We ran HSE06 on the Mg_Ga defect in GaPSiSr2 (space group P21/m, no. 11) and found that its (0/−) level relative to the valence band maximum is 0.00 eV and its (0/−) level's depth below the conduction band minimum is 0.44 eV.
When the Te_i defect in BiInTe2 (space group R3m, no. 160) is calculated with r²SCAN+rVV10 with HSE06 band edges (remark: further charges may be stable; The perfect crystal gains by a distortion that a defect or a carrier set off in another calculation, so it is probably unstable at 0 K, and these numbers are for the undistorted form), the (0/2−) level relative to the valence band maximum is 0.01 eV and the (0/2−) level's depth below the conduction band minimum is 0.14 eV.
When Be vacancy in Be2Sn2As3P (space group C2) is calculated with HSE06, the (2+/+) level relative to the valence band maximum is 0.42 eV, the (2+/+) level's depth below the conduction band minimum is 0.95 eV, the (−/2−) level relative to the valence band maximum is 0.50 eV and the (−/2−) level's depth below the conduction band minimum is 0.87 eV.
When Li on Ca's site in SrCaSn (space group Pnma) is calculated with r²SCAN with HSE06 band edges, the (0/−) level relative to the valence band maximum is 0.01 eV and the (0/−) level's depth below the conduction band minimum is 0.66 eV.
When Co on the Nd site in B₃NdO₆ (space group C2/c, monoclinic) is calculated with r²SCAN with HSE06 band edges (remark: 4f levels left out), the (0/−) level relative to the valence band maximum is 1.68 eV, the (0/−) level's depth below the conduction band minimum is 5.71 eV, the (−/2−) level relative to the valence band maximum is 5.44 eV, the (−/2−) level's depth below the conduction band minimum is 1.94 eV, the (2−/4−) level relative to the valence band maximum is 6.15 eV and the (2−/4−) level's depth below the conduction band minimum is 1.23 eV.
We ran DD-RSH-CAM on the H_i defect in gamma-YDS (space group P21/c, no. 14) and found that its (+/−) level relative to the valence band maximum is 5.79 eV and its (+/−) level's depth below the conduction band minimum is 2.95 eV.
When the La_Sr defect in N2OSrW (space group P1, no. 1) (1a site at (0.74, 0.77, 0.75)) is calculated with r²SCAN with HSE06 band edges, the (+/0) level relative to the valence band maximum is 1.40 eV and the (+/0) level's depth below the conduction band minimum is 0.00 eV.
When the N_i defect in Ge2N2O (space group Cmc21, no. 36) is calculated with HSE06 (remark: further charges may be stable), the (−/3−) level relative to the valence band maximum is 4.07 eV and the (−/3−) level's depth below the conduction band minimum is 0.36 eV.